Simulation summary

Within PBE0, a vacancy–lithium defect pair (v_{Si}–Li_{i}) in α-quartz SiO2 (remark: the atom fills the vacancy; v_Si–Li_i(-3) may not be converged) is found to have an E(-2/-3) - E_VBM of 5.20 eV.

A lutetium–lutetium defect pair (Lu_{Hf}–Lu_{Hf}) in monoclinic HfO2 (P2_1/c) was studied in DFT-r2SCAN (remark: the host may rearrange around Lu_Hf–Lu_Hf(+1); a lower state of Lu_Hf–Lu_Hf(+1) may be missing; the host may rearrange around Lu_Hf–Lu_Hf(0)), where its E(+1/0) - E_VBM equals -0.06 eV.